| compound | case | method | volume [Å³/atom] |
|---|---|---|---|
| arsenopyrite-type cobalt diantimonide | uniaxially strained by +1% along [100] | GGA-PBE | 20.5 |